Computed values

Within r2SCAN+rVV10//PBE0-D3(BJ), the gas-phase reaction AlH2Cl → AlCl + H2 (remark: the same calculation in ωB97M-V missed its lab check on main-group barriers) is found to have a ΔH‡_298 (single step) of 295.5 kJ mol⁻¹.
Within LAK on r2SCAN geometries, an O atom (bonded to 1 In, 1 Ga and 1 Zn at 1.79 to 2.15 Å) in InGaZnO4 in a low-density amorphous state at 5.24 g/cm³ (undefected host, quenched structure no. 6) (remark: such values missed their lab check; a learned potential made the glass) is found to have a NQCC C_Q for ¹⁷O of 3.63 MHz.
the dissociation of adsorbed N2H4 into 2 adsorbed NH2 on Mo(110) with 1.7 preadsorbed (CH3)3CN per nm² (1.75 nm² of surface per periodic cell) was studied in harmonic transition-state theory on optB88-vdW//rev-vdW-DF2 (remark: the same calculation in rev-vdW-DF2 missed its lab check on clean surfaces' barriers), where its 200 °C forward rate constant, log10(k/s⁻¹) equals 12.1, its 300 °C forward rate constant, log10(k/s⁻¹) equals 12.4, its 400 °C forward rate constant, log10(k/s⁻¹) equals 12.6 and its lg(k_rev/s⁻¹) at 300 °C, site-normalised, unit coverages equals -13.1.
Within RPBE + defect scattering theory, Bi on Ir's site in Ir (Fm-3m) is found to have a dρ_0/dc (c → 0) of 4.67 μΩ cm per at.%.
Within optB88-vdW//rev-vdW-DF2, Al(C2H5)Br2 adsorbed on Al/Sc-terminated Al3Sc(111) (remark: the same calculation in rev-vdW-DF2 missed its lab check; some starts fell apart, so it may be short-lived) is found to have an adsorbate binding energy (negative = attractive) of -2.09 eV and a formation energy referenced to solid Al and gas-phase HBr, CH4 and H2 of -3.08 eV.
Within optB88-vdW//rev-vdW-DF2, SiH3CH3 bound to the Si-terminated (210) face of TiSi (unit cell with b < c < a) (remark: the same calculation in rev-vdW-DF2 missed its lab check) is found to have an adsorbate binding energy (negative = attractive) of -1.09 eV and an E_form (ref. CH4(g), SiH4(g), H2(g)) of -0.85 eV.
A C atom (bonded to 2 C and N) of intact adsorbed aniline on fluorinated (-111) face of monoclinic-phase HfO2 carrying 18.3 fluorine atoms per square nanometer (surface coverage 0.76 nm⁻²) was studied in HSE06 ΔSCF on r2SCAN+rVV10 geometries (remark: not checked against measurements; the surface is metastable, as it has a lower form; a bond of the surface opens), where its C 1s BE shift from C bonded to N and 2 C in aniline vapor equals 0.84 eV.
Within a collision-limit estimate on r2SCAN-D4//PBE0-D3(BJ), the gas-phase reaction NbCl4Br → NbCl4 + Br (remark: not checked against measurements) is found to have a maximum possible log10 k∞ at 200 °C, k∞ in s⁻¹ of -9.4, a maximum possible log10 k∞ at 300 °C, k∞ in s⁻¹ of -4.9 and a maximum possible log10 k∞ at 400 °C, k∞ in s⁻¹ of -1.7.
Within HSE06, the tetragonal P42/nmc phase of ZrO2 with 6.25% of the O sublattice left vacant without charge compensation (no applied stress or strain, modeled with a Zr32O60 cell) (remark: not checked against measurements) is found to have a computed E_g (counting any defect levels) of 1.56 eV.
the aqueous cleavage of the Si-O bond of Si(CH3)3-OSi(OH)3 (a cluster model of a silylated oxide or low-k film) by NH3 (3 more waters included explicitly, 1 mol dm⁻³ etchant, proceeds directly with no adduct) was studied in r2SCAN-D4/SMD//B3LYP-D4 (remark: this method missed its lab check), where its relative Gibbs energy of the pre-reactive complex (25 °C, separated reactants as zero) equals 16.5 kJ mol⁻¹, its relative free energy of the TS (Si-N formation and Si-O cleavage, separated reactants = 0, 25 °C) equals 104.6 kJ mol⁻¹ and its free energy of the product complex with respect to the isolated reactants at 25 °C equals 71.3 kJ mol⁻¹.
the first intermediate in the aqueous cleavage of the Si-O bond of SiF3-OSi(OH)F2 (a cluster model of SiO2) by F⁻ (3 further explicit waters, etchant at 1 mol/L, associative path; at this point: adduct) was studied in ωB97M-V/SMD//B3LYP-D4, where its Wiberg bond order between the central Si and the leaving O equals 0.64, its IAO-derived charge of the silicon center equals 2.01 e and its IAO charge q(O) of the leaving atom equals -1.03 e.
Within ωB97M-V//ωB97X-D3(BJ), the gas-phase dissociative electron attachment e⁻ + PhOMe → Ph + OCH3⁻ (parent molecule: anisole) (remark: not checked against measurements) is found to have an E_th (thermochemical, 0 K) of 2.84 eV.
Tetrakis(dimethylamido)hafnium adsorbed on a full inhibitor layer of butanal (bound by butanal → C4H7O* + ½ H2; 3.8 per nm²) on Ru(0001) (clean surface) (cell footprint 1.57 nm²) was studied in transition-state theory on rev-vdW-DF2//r2SCAN+rVV10 (remark: not checked against measurements; with estimated vibrations), where its log10 of the rate coefficient for molecular desorption in s⁻¹ at 150 °C equals 12.8.
Within r2SCAN-D4/SMD//B3LYP-D4, the aqueous reaction H2O2 + Y(OH)2(OYCl2(H2O))(H2O) → YCl2(OOH)(H2O) + Y(OH)3(H2O) (undissociated molecules at 1 mol/L in pure water, no explicit solvent) (remark: checked against only a few measurements) is found to have a Gibbs free energy change for the reaction at 25 °C of 25.5 kJ mol⁻¹.
a vacancy of Mo in amorphous Mo2C (mean over sites) was studied in RPBE on r2SCAN geometries (remark: not checked against measurements; a learned potential made the glass; sites were chosen for an easy hop of the host's atom), where its ΔE_f relative to bulk molybdenum equals 1.84 eV.
Rh substituting for Zn (RhZn) in ZnO (total magnetic moment 1 μB for q = +2 and 2 μB for q = +1) was studied in DD-r2SCAN, where its (2+/+) CTL above the VBM equals 1.03 eV and its (2+/+) CTL below the CBM equals 2.32 eV.